Calculated properties

At the PET-OMat-S (machine-learned potential) level, Sb$_3$AsAg$_4$Se$_8$ (R-3m) shows an enthalpy of formation of -0.1 eV/atom. According to DFT (LDA), the (010) surface of SrPt2As2 (P21/c) (6.7 Å film) (remark: doubtful: it includes the strain energy of another functional's geometry) has a surface energy of 1.0 J/m^2. At the DFT-r2SCAN level, Mo substituting for Cu in CuAlTe2 (I-42d) (1 in 8) (remark: doubtful: a missing or small moment may come from starting with too little spin, or none) shows an average distance from the impurity site to the 4 nearest atoms of 2.647 angstrom and a change in average atomic volume of 1.217 %. According to DFT-r2SCAN, RbAu$_2$PSe$_4$ (I222) has a cell volume per atom of 30 Å³ per atom.